First-principles data

Ba2CaS3 [P-3m1]
functional: HSE06 hybrid DFT
calculated band-gap energy: 3.07 eV

SnGe2SSe5 [Cm], +1.6% biaxial strain in the (001) plane
functional: rev-vdW-DF2
calculated band-gap energy: 0.00 eV